First-principles data

Calculations on heavily doped InGaZnO₄ (R3m) in which 1.4×10²¹ hydrogen atoms per cm³ replace 2.78% of the oxygen atoms (crystal with Ga and Zn in separate layers, periodic array of neutral dopants, site beside 1 Ga and 3 Zn, at the undoped r2SCAN lattice, site symmetry m, no spin-orbit coupling) with DFT-r2SCAN (remark: not checked against measurements) yield a band velocity relative to the undoped band's (corrected for the array's band folding, at the Fermi surface) of 0.90, a spectral weight kept by the unfolded band (at the Fermi surface) of 90 %, a share of the band on H (at the Fermi surface) of 0.6 % and a share of the band on the replaced atom before doping (at the Fermi surface) of 1.2 %.
Calculations on SnO₂ (P42/mnm) heavily doped with Pb to 1.1×10²¹ cm⁻³ (4.17% substitution of Sn) (neutral dopants in a periodic supercell, undoped r2SCAN lattice parameters, without SOC) with HSE06 on r2SCAN geometries (remark: not checked against measurements) yield a band velocity relative to the undoped band's (corrected for the array's band folding, conduction band, at the level that one electron per dopant would reach) of 0.97, a spectral weight kept by the unfolded band (conduction band, at the level that one electron per dopant would reach) of 83 %, a share of the band on Pb (conduction band, at the level that one electron per dopant would reach) of 14 % and a share of the band on the replaced atom before doping (conduction band, at the level that one electron per dopant would reach) of 2.3 %.
With TASK on r2SCAN+rVV10 geometries, we obtain for V-substituted 2H-WS₂ (P63/mmc, 2% of W replaced, N_V = 3.7×10²⁰ cm⁻³) (layered bulk crystal, periodic neutral dopants, pristine r2SCAN+rVV10 cell, no SOC) (remark: not checked against measurements) a band velocity relative to the undoped band's (corrected for the array's band folding, at the Fermi surface) of 0.98, a spectral weight kept by the unfolded band (at the Fermi surface) of 84 %, a share of the band on V (at the Fermi surface) of 8.6 % and a share of the band on the replaced atom before doping (at the Fermi surface) of 1.3 %.
Calculations on heavily nitrogen-doped 3C-SiC (F-43m, doping concentration 3.0×10²¹ cm⁻³, 6.25% C-site substitution) (neutral dopants in a periodic supercell, undoped r2SCAN lattice parameters, without SOC) with LAK on r2SCAN geometries (remark: not checked against measurements) yield a band velocity relative to the undoped band's (corrected for the array's band folding, at the Fermi surface) of 1.01, a spectral weight kept by the unfolded band (at the Fermi surface) of 95 %, a share of the band on N (at the Fermi surface) of 3.2 % and a share of the band on the replaced atom before doping (at the Fermi surface) of 1.4 %.
With DFT-r2SCAN, we obtain for GaN in the P63mc structure containing 6.1×10²⁰ selenium impurities per cubic centimeter on 1.39% of the nitrogen lattice positions (neutral dopants in a periodic supercell, undoped r2SCAN lattice parameters, without SOC) (remark: not checked against measurements) a band velocity relative to the undoped band's (corrected for the array's band folding, at the Fermi surface) of 0.99, a spectral weight kept by the unfolded band (at the Fermi surface) of 97 %, a share of the band on Se (at the Fermi surface) of 0.5 % and a share of the band on the replaced atom before doping (at the Fermi surface) of 0.9 %.
With LAK on r2SCAN geometries, we obtain for SiGe (F-43m) with Sb replacing 3.7% of the Ge atoms (8.7×10²⁰ cm⁻³) (long-range-ordered alloy, regularly spaced neutral dopants, constrained to the pristine r2SCAN cell, no SO coupling) (remark: not checked against measurements) a band velocity relative to the undoped band's (corrected for the array's band folding, at the Fermi surface) of 0.99, a spectral weight kept by the unfolded band (at the Fermi surface) of 98 %, a share of the band on Sb (at the Fermi surface) of 5.4 % and a share of the band on the replaced atom before doping (at the Fermi surface) of 2.0 %.
Calculations on β-Ga₂O₃:W (C2/m, [W] = 6.3×10²⁰ cm⁻³, on 1.67% of Ga sites) (ordered array of neutral impurities, 6 nearest-neighbor O, pure host's r2SCAN lattice, local symmetry Cs, spin-orbit coupling neglected) with DFT-r2SCAN (remark: not checked against measurements; dopant states pin the Fermi level, so the carrier count is an estimate) yield a band velocity relative to the undoped band's (corrected for the array's band folding, conduction band, at the level that 0.5 electrons per dopant would reach) of 0.95, a spectral weight kept by the unfolded band (conduction band, at the level that 0.5 electrons per dopant would reach) of 92 %, a share of the band on W (conduction band, at the level that 0.5 electrons per dopant would reach) of 4.9 % and a share of the band on the replaced atom before doping (conduction band, at the level that 0.5 electrons per dopant would reach) of 0.9 %.
Calculations on β-Ga₂O₃:Sc (C2/m) with [Sc] = 3.2×10²¹ cm⁻³ (8.33% of the Ga sites) (ordered array of neutral impurities, 6 nearest-neighbor O, pure host's r2SCAN lattice, spin-orbit coupling neglected) with LAK on r2SCAN geometries (remark: not checked against measurements) yield a band velocity relative to the undoped band's (corrected for the array's band folding, conduction band, at the level that one electron per dopant would reach) of 0.95, a spectral weight kept by the unfolded band (conduction band, at the level that one electron per dopant would reach) of 90 %, a share of the band on Sc (conduction band, at the level that one electron per dopant would reach) of 4.7 % and a share of the band on the replaced atom before doping (conduction band, at the level that one electron per dopant would reach) of 4.0 %.
With DFT-r2SCAN, we obtain for Si (Fd-3m) doped with 0.781 at.% substitutional Sn (3.9×10²⁰ cm⁻³) (neutral dopants in a periodic supercell, undoped r2SCAN lattice parameters, without SOC) (remark: not checked against measurements) a band velocity relative to the undoped band's (corrected for the array's band folding, conduction band, at the level that one electron per dopant would reach) of 1, a spectral weight kept by the unfolded band (conduction band, at the level that one electron per dopant would reach) of 99 %, a share of the band on Sn (conduction band, at the level that one electron per dopant would reach) of 1.0 % and a share of the band on the replaced atom before doping (conduction band, at the level that one electron per dopant would reach) of 0.8 %.
With r2SCAN on r2SCAN+rVV10 geometries, we obtain for 2H-MoS₂ (P63/mmc) with 12.5% of the Mo atoms replaced by Nb (2.3×10²¹ cm⁻³) (layered bulk crystal, periodic neutral dopants, pristine r2SCAN+rVV10 cell, no SOC) (remark: not checked against measurements; the band is ill-defined at some k-points) a band velocity relative to the undoped band's (corrected for the array's band folding, at the Fermi surface) of 1.04, a spectral weight kept by the unfolded band (at the Fermi surface) of 82 %, a share of the band on Nb (at the Fermi surface) of 3.7 % and a share of the band on the replaced atom before doping (at the Fermi surface) of 7.7 %.
With TASK on r2SCAN geometries, we obtain for 3C-SiC (F-43m) with Sb on 3.12% of the Si sites (1.5×10²¹ cm⁻³) (periodic array of neutral dopants, at the undoped r2SCAN lattice, no spin-orbit coupling) (remark: not checked against measurements) a band velocity relative to the undoped band's (corrected for the array's band folding, at the Fermi surface) of 1, a spectral weight kept by the unfolded band (at the Fermi surface) of 99 %, a share of the band on Sb (at the Fermi surface) of 8.2 % and a share of the band on the replaced atom before doping (at the Fermi surface) of 2.3 %.
With TASK on r2SCAN geometries, we obtain for heavily arsenic-doped 3C-SiC (F-43m, doping concentration 3.0×10²¹ cm⁻³, 6.25% Si-site substitution) (neutral dopants in a periodic supercell, undoped r2SCAN lattice parameters, without SOC) (remark: not checked against measurements) a band velocity relative to the undoped band's (corrected for the array's band folding, at the Fermi surface) of 0.97, a spectral weight kept by the unfolded band (at the Fermi surface) of 99 %, a share of the band on As (at the Fermi surface) of 8.5 % and a share of the band on the replaced atom before doping (at the Fermi surface) of 4.7 %.
With HSE06 on r2SCAN geometries, we obtain for germanium-doped 4H-SiC (P6_3mc) containing 1.3×10²¹ cm⁻³ of substitutional Ge_C (2.78% of that sublattice) (ordered neutral k-site dopants, 4 Si neighbors, undoped-host lattice (r2SCAN), site sym. 3m, w/o SOC) (remark: not checked against measurements; another form is close in energy, and other methods may prefer it) a band velocity relative to the undoped band's (corrected for the array's band folding, conduction band, at the level that one electron per dopant would reach) of 0.99, a spectral weight kept by the unfolded band (conduction band, at the level that one electron per dopant would reach) of 93 %, a share of the band on Ge (conduction band, at the level that one electron per dopant would reach) of 1.9 % and a share of the band on the replaced atom before doping (conduction band, at the level that one electron per dopant would reach) of 1.0 %.
Calculations on Si (Fd-3m) doped with 0.781 at.% substitutional C (3.9×10²⁰ cm⁻³) (neutral dopants in a periodic supercell, undoped r2SCAN lattice parameters, without SOC) with LAK on r2SCAN geometries (remark: not checked against measurements) yield a band velocity relative to the undoped band's (corrected for the array's band folding, conduction band, at the level that one electron per dopant would reach) of 0.96, a spectral weight kept by the unfolded band (conduction band, at the level that one electron per dopant would reach) of 92 %, a share of the band on C (conduction band, at the level that one electron per dopant would reach) of 1.7 % and a share of the band on the replaced atom before doping (conduction band, at the level that one electron per dopant would reach) of 0.8 %.
Calculations on InAs (F-43m) with Se replacing 3.7% of the As atoms (6.6×10²⁰ cm⁻³) (neutral dopants in a periodic supercell, lattice constants fixed at the undoped r2SCAN+rVV10 values, without SOC) with TASK on r2SCAN geometries (remark: not checked against measurements) yield a band velocity relative to the undoped band's (corrected for the array's band folding, at the Fermi surface) of 0.98, a spectral weight kept by the unfolded band (at the Fermi surface) of 94 %, a share of the band on Se (at the Fermi surface) of 2.7 % and a share of the band on the replaced atom before doping (at the Fermi surface) of 1.6 %.
Calculations on bulk ZnO (P63mc) in which scandium occupies 6.25% of the zinc positions (impurity density 2.6×10²¹ cm⁻³) (neutral dopants in a periodic supercell, undoped r2SCAN lattice parameters, without SOC) with HSE06 on r2SCAN geometries (remark: not checked against measurements) yield a band velocity relative to the undoped band's (corrected for the array's band folding, at the Fermi surface) of 1.02, a spectral weight kept by the unfolded band (at the Fermi surface) of 97 %, a share of the band on Sc (at the Fermi surface) of 2.3 % and a share of the band on the replaced atom before doping (at the Fermi surface) of 2.7 %.